Simulation summary

[r2SCAN+rVV10] Sn4Se3S (102) surface (Pm, monoclinic), S termination above Se, from the bulk band edges: ionization potential = 5.15 eV
[r2SCAN meta-GGA] SrCu2S2 (210) surface (Pnma, orthorhombic), S termination above S and Sr, from the bulk band edges: ionization potential = 4.52 eV
[r2SCAN+rVV10] AgAlTeSe (110) surface (I212121, orthorhombic), AgAlTe2 termination above Se, from the bulk band edges: ionization potential = 5.72 eV
[r2SCAN meta-GGA] Cu3V2O8 (P21/c), (010) surface, ending in O (out of CuO) over Cu (out of CuO), O, V, CuO4, V, O and CuO, from the bulk band edges: ionization potential = 6.43 eV
[r2SCAN meta-GGA] Pb6CdTeO10 (C2221), (011) surface, ending in 2 Pb (out of Pb2O2) over 2 O (out of Pb2O2) and PbO, from the bulk band edges: ionization potential = 5.51 eV
[r2SCAN meta-GGA] Ag2PdF6 (101) surface (P42/mnm, tetragonal), AgF termination above F, from the bulk band edges: ionization potential = 6.85 eV
[HSE06 hybrid DFT] Gd6MoO12 (0001) surface (R-3, rhombohedral), 3 O termination above 3 O and 3 Gd, from the bulk band edges: ionization potential = 6.77 eV
[r2SCAN+U] Ba2Ti6O13 (100) surface (C2/m, monoclinic), a half layer of O termination above Ba, from the bulk band edges: ionization potential = 2.94 eV
[HSE06 hybrid DFT] BaCaV2O7 (101) surface (Pnma, orthorhombic), 2 O termination above Ca, from the bulk band edges: ionization potential = 8.02 eV
[r2SCAN+U] Tutton salt Cs2Mn(SO4)2·6H2O (010) surface, O termination above OH, from the bulk band edges: ionization potential = 5.69 eV
[r2SCAN+U] BaNi(SO4)2 (100) surface (C2/m, monoclinic), O termination above O, from the bulk band edges: ionization potential = 8.07 eV
[r2SCAN+rVV10] AgCu3In4Te8 (-211) surface (P1, triclinic), 2 Te termination above AgCu3In4Te4, from the bulk band edges: ionization potential = 4.86 eV
[HSE06 hybrid DFT] K2Na2IrO4 (P21/c), (10-2) surface, ending in K over Na, from the bulk band edges: ionization potential = 3.51 eV
[HSE06 hybrid DFT] CaMgSi2O6 diopside (110) surface, O termination above Mg, from the bulk band edges: ionization potential = 8.55 eV
[r2SCAN meta-GGA] Cs2TeO4 (001) surface (Pnma, orthorhombic), O termination above CsTeO, from the bulk band edges: ionization potential = 7.25 eV
[r2SCAN meta-GGA] Sc2Se3 (C2/m), (131) surface, ending in Sc2Se3 over Sc2Se3, from the bulk band edges: ionization potential = 5.43 eV
[r2SCAN meta-GGA] Ba2LaRuO6 (11-1) surface (C2/m, monoclinic), O termination above 2 Ba, from the bulk band edges: ionization potential = 3.40 eV
[HSE06 hybrid DFT] CuAlGeS4 (I-4), (001) surface, ending in 2 S over CuAl, from the bulk band edges: ionization potential = 6.67 eV
[r2SCAN meta-GGA] anglesite (PbSO4), (001) surface plane, O termination above O and Pb, from the bulk band edges: ionization potential = 7.76 eV
[r2SCAN meta-GGA] InCrO4F (001) surface (C2/m, monoclinic), O termination above Cr, from the bulk band edges: ionization potential = 9.04 eV
[HSE06 hybrid DFT] Ba2UO2(PO4)2 (01-1) surface (P-1, triclinic), O termination above 2 O, from the bulk band edges: ionization potential = 7.72 eV
[r2SCAN meta-GGA] Ga8As7P (110) surface (F-43m, cubic), Ga4As3P termination above Ga4As4, from the bulk band edges: ionization potential = 5.15 eV
[HSE06 hybrid DFT] Cu2In2SeS3 (20-1) surface (C2, monoclinic), S termination above In, from the bulk band edges: ionization potential = 5.93 eV
[r2SCAN meta-GGA] Bi2MoO6 (Pca21), (100) surface, ending in O (out of 3 O) over 2 O (out of 3 O) and O, from the bulk band edges: ionization potential = 7.26 eV